First-principles data

[r²SCAN] Zn4B2O7 [C2]: hole mass (at 21° from the normal to the ab plane) = 4.9 m_e, hole mass (along b) = 10 m_e, hole mass (at 4° from [10−1]) = 14 m_e
[r2SCAN+rVV10] orthorhombic CsEr2Ag3Te5 [Cmcm, No. 63] (remark: 4f levels left out): computed band gap = 1.31 eV
[r²SCAN] monoclinic ScSeS [C2/m, No. 12]: mean Bader charge (Sc) = 1.85 e, mean Bader charge (Se) = -0.58 e, mean Bader charge (S) = -1.27 e
[r2SCAN+rVV10] monoclinic MnTaS4 [P2/m, No. 10]: volume = 19.7 Å³ per atom
[HSE06] LiBaTaS4 [P21/m]: computed least direct gap = 3.20 eV, computed band gap with spin-orbit coupling = 3.07 eV, computed least direct gap with spin-orbit coupling = 3.19 eV
[HSE06] orthorhombic SrLaAuSe2S [Cmcm, No. 63]: computed least direct gap = 2.09 eV, computed band gap with spin-orbit coupling = 2.03 eV, computed least direct gap with spin-orbit coupling = 2.03 eV
[r²SCAN] YCrMnSi2 [I-4m2]: field gradient Vzz (Y) = -1.90 ×10²¹ V/m², field gradient's asymmetry (Y) = 0.00, field gradient Vzz (Cr) = 1.95 ×10²¹ V/m², field gradient's asymmetry (Cr) = 0.00, quadrupole coupling size (Cr) = 7.07 MHz, highest NQR line (Cr) = 3.53 MHz
[r2SCAN shifted to the HSE06 gap + spin-orbit coupling] monoclinic NaBiCd2Cl8 [P2/m, No. 10]: refractive index at 589 nm (at 35° from c) = 2.04, refractive index at 589 nm (at 35° from a) = 2.06, refractive index at 589 nm (along b) = 2.07
[r²SCAN] rhombohedral Cu4InP10 [R3m, No. 160]: unscreened plasma energy of free electrons = 2.22 eV, least unscreened plasma energy over polarisations = 2.00 eV, lowest plasmon = 17.71 eV, sunlight absorbed by an opaque piece = 66 %, daylight through a 10 nm film = 44 %, width of hyperbolic range = 0.00 eV
[r²SCAN] tetragonal HoAgS2 [P4_12_12, No. 92]: field gradient Vzz (Ag) = -12.4 ×10²¹ V/m², field gradient's asymmetry (Ag) = 0.46
[r2SCAN+rVV10] orthorhombic BaRhBiSb [Cmcm, No. 63]: interband ε2 (0.5 eV) = 38, interband ε2 (0.75 eV) = 35, interband ε2 (1 eV) = 23, interband ε2 (1.25 eV) = 18, interband ε2 (1.5 eV) = 15, interband ε2 (2 eV) = 15
[r2SCAN+rVV10] orthorhombic Ba3AlAs3 [Cmce, No. 64]: mean Bader basin volume (Ba) = 29.9 Å³, mean Bader basin volume (Al) = 7.7 Å³, mean Bader basin volume (As) = 43.2 Å³